First-principles data

At the r²SCAN level, ErSm2Si2 (space group P4/mbm) shows a volume per atom of 24.5 Å^3/atom.

At the r²SCAN level, the (0001) CuYTe2 surface (space group P3m1) (remark: may be polar) shows a surface energy γ of 0.28 J/m2.

According to r²SCAN, RuWTa3 (space group Cmcm) has a net spin moment of 0.00 μ_B/atom.

At the r²SCAN level, interstitial O in Mn3Fe2Ge3 (space group P63/mcm) shows an Eb of one added O atom of 2.47 eV, a volume change on inserting one O atom of 6.7 Å^3 and an O-induced change in net cell magnetic moment (one atom added) of 1.32 μB.

According to r²SCAN, Ga4Ni2Lu3 (space group P-6) has a volume per atom of 17.4 Å^3/atom.

According to HSE06, AlGaHgO4 (space group Imma) has a calculated smallest direct band-gap energy Eg,dir of 2.50 eV.

According to HSE06+D3, rhombohedral BS has a volume per atom of 13.1 Å^3/atom.

As measured, In2SrO4 (Pnma) has a band gap of 3.6 eV (tunnel structure). According to G0W0@r2SCAN, CaFe2O4-type In2SrO4 (start: r²SCAN) has a minimum direct G0W0 band gap (r2SCAN starting point) of 3.92 eV and a r2SCAN-based G0W0 direct–fundamental gap difference of 0.05 eV.

At the r²SCAN level, the (21-31) Mo6HoSe8 surface (space group R-3) (remark: perhaps lowered by a distortion) shows a surface energy γ of 0.50 J/m2.

At the HSE06 level, Ag2MgSiS4 (space group I-4) shows a calculated smallest direct band-gap energy Eg,dir of 3.19 eV and a calculated Eg^SOC of 2.93 eV.

At the r²SCAN level, Zr3Ca2O8 (space group C2/m) shows a net spin moment of 0.00 μ_B/atom.

According to r2SCAN+rVV10, HfS3 (space group P21/m) has an enthalpy of formation of -1.39 eV per atom.